First-principles data

Compound & System & Functional & Remark & Result \\
\hline
decomposition of SiH$_{2}$CH$_{3}$* into SiHCH$_{3}$* and H* over Si/Ti-terminated TiSi$_{2}$(131) in the C54 phase (lattice constants ordered a < b < c) & - & r2SCAN+rVV10//rev-vdW-DF2 & not checked against measurements & ΔE$_{rxn}$ (species adsorbed separately) -0.07 eV \\
decomposition of Al(C$_{2}$H$_{5}$)$_{3}$* to Al(C$_{2}$H$_{5}$)$_{2}$* + C$_{2}$H$_{5}$* on F-covered Al/Ir-terminated IrAl(110) at 9.8 F/nm² & cell cross-section 1.02 nm^2 & harmonic transition-state theory on RPBE//rev-vdW-DF2 & the surface itself rearranges; an adsorbed state may be short-lived; it may split as it lands; the layer has a lower arrangement that the search missed; the saddle has no imaginary mode on a rigid slab; the search may have missed a lower arrangement of the layer; may include a further rebuilding of the surface; may be too fast, as any rise to the separated fragments isn't counted & log10 of the forward rate coefficient in s⁻¹ at 200 °C 12.5; log10 of the forward rate coefficient in s⁻¹ at 300 °C 12.5; log10 of the forward rate coefficient in s⁻¹ at 400 °C 12.5 \\